Calculated properties

orthorhombic NiYbLaN (space group No. 63) was studied in r2SCAN (remark: the magnetic order is undecided), where its magnetic moment equals 0.00 Bohr magnetons per atom. orthorhombic Al5ZnIr6 (space group No. 71) was studied in r2SCAN, where its magnetic moment equals 0.00 Bohr magnetons per atom.